Simulation summary

| Crystal | Space group | Case | Functional | Remark | Result |
|---|---|---|---|---|---|
| VTe2 | - | 2D slab, biaxially strained in plane by +1% | DFT (LDA) | - | spin polarisation near the Fermi level -9.95 %; energy relative to the unstrained cell 1.314 meV/atom; mean in-plane stress, positive in tension 0.789 N/m |
| tetragonal Sn3GeO8 | I-42m, no. 121 | - | DFT-PBE | - | calculated smallest direct gap 0.744 eV |
| tetragonal ThSb2 | P4/nmm, no. 129 | (110) biaxial strain, ε = +0.75% | PET-OMat-S (machine-learned potential) | without LO-TO splitting | top optical phonon 136 cm⁻¹ |
| trigonal CsNaSeO4 | P-3m1, no. 164 | - | AM05 | - | volume 18.6 Å³ per atom |